## antipolar o-HfO₂ (001) film (Pbca, freestanding, 6 cation layers thick), Miller indices referred to a 10.0 × 5.2 × 5.0 Å cell, 2 H₂O adsorbed per 52 Å² surface cell on each side
r2SCAN+rVV10 results
remark: this method missed its lab check
E_surf (mean of both faces, relative to the crystal and free H2O at 0 K): 1.0 J/m^2
E_ads per H₂O on the clean slab (negative if exothermic): -1.955 eV

## free-standing ZrO₂ slab (parent phase: tetragonal P42/nmc, orientation: (001), cation layers: 5), indices defined for lattice constants 3.6, 3.6, 5.2 Å, nothing adsorbed
PBEsol on r2SCAN+rVV10 geometries results
remark: not checked against measurements
E_surf (mean of both faces): 1.3 J/m^2
energy above the bulk monoclinic (P21/c) polymorph: 513.4 meV per cation
bulk energy difference ΔE, parent phase minus monoclinic (P21/c) phase: 78.7 meV per cation
absolute electrostatic potential energy difference between the vacuum regions on either side of the slab: 0.01 eV